First-principles data

Q: What does r²SCAN give for LaRu3B2 in P6/mmm?
A: The density of states within about 0.4 eV of the Fermi level is 0.710 states/eV per atom, the shear modulus (Hill average) is 102.1 GPa, the Young's modulus (Hill average) is 265.5 GPa, the elastic constant C11 is 368.0 GPa, the elastic constant C12 is 171.7 GPa and the elastic constant C13 is 138.6 GPa.